Computed values

compound & system & functional & remark & result \\
\hline
C₅H₁₁NO₂S(aq) & singlet, protonated at amine N; ligand, in any protonation state: L-methioninate & ωB97M-V/SMD//B3LYP-D4 with 12 explicit outer waters & - & mean total outer-water charge ⟨Q_IAO⟩ -0.15 e \\
the aqueous cleavage of the Sc-O bond of Sc(OH)2(H2O)-OSc(OH)2(H2O) (a cluster model of Sc2O3) by HF & 3 further explicit waters, etchant at 1 mol/L, a path on which the metal first binds the new group & B3LYP-D4/C-PCM & this method missed its lab check; the metal has fewer neighbors than in many solids, so may react far more easily than its film; the metal may hold too few waters; ωB97M-V's barriers on metals are below measured ones; forms with a further bridge, which can be much lower, were left out & increase in Gibbs energy at 25 °C across the pair of points setting the barrier in ωB97M-V 46.6 kJ mol⁻¹ \\
clean Ru(0001) & reaction SiH4 → SiH3* + H*, surface cell area 1.01 nm² & optB88-vdW//r2SCAN+rVV10 & not checked against measurements; other bonds change too & reaction energy before product desorption, relative to the separated reactants -2.69 eV \\
vacancy-compensated La-doped Pca2₁ HfO₂, La on 6.25% of cation sites and vacancies on 1.56% of O sites & (111) film, -2% biaxial strain, Hf₃₀La₂O₆₃ SQS cell, single domain, axis 1 = long axis, axis 3 ∥ P (fluorite reference) & PBEsol & not checked against measurements & elastic stiffness constant C44 88 GPa; elastic stiffness constant C55 79 GPa; elastic stiffness constant C66 115 GPa \\
non-crystalline Al₂O₃ with 7.2 surface OH groups per square nanometer & reaction OH* + BuCCH → C6H9* + H2O (BuCCH = 1-hexyne), at a gas pressure of 10 Pa, in a 1.11 nm² simulation cell & transition-state theory on optB88-vdW//r2SCAN+rVV10 & not checked against measurements; one patch of a glass that a learned potential made; the slab has a lower form & Arrhenius activation energy of the gaseous product's desorption step, 250 °C 0.97 eV; lg(k_des/s⁻¹) for gaseous product desorption, T = 250 °C 7.4 \\
gaseous AlMe2(NH2) & name: amidodimethylaluminium & ωB97M-V//ωB97X-D3(BJ) & more diffuse functions might bind the anion more; the ion is at best metastable & RMS radius of the excess-electron orbital in the relaxed anion 3.1 Å \\
SiOCH, modeled as methylated amorphous SiO₂ with 2.8 Si-CH₃ and 1.4 OH per nm² & (1,3-cyclohexadiene)(p-cymene)ruthenium adsorbed, surface cell area 1.45 nm² & transition-state theory on r2SCAN+rVV10 & not checked against measurements; one patch of a glass that a learned potential made; the slab may have a lower form & activation energy for molecular desorption from the Arrhenius equation at 250 °C 0.81 eV; log10(A_des / s⁻¹) for molecular desorption at 250 °C 19.1; base-10 logarithm of the rate constant for desorption of the intact molecule in s⁻¹ at 150 °C 9.4; base-10 logarithm of the rate constant for desorption of the intact molecule in s⁻¹ at 250 °C 11.3; base-10 logarithm of the rate constant for desorption of the intact molecule in s⁻¹ at 350 °C 12.5 \\
a free-standing (10-10) film of 2 cation layers cut from wurtzite (P63mc) GaN & bare & r2SCAN+rVV10 & not checked against measurements; the film left that phase as it relaxed, and what it became depends on the search & mean QTAIM charge of the cations in cation plane 1 from the surface (top and bottom averaged) 1.59 e \\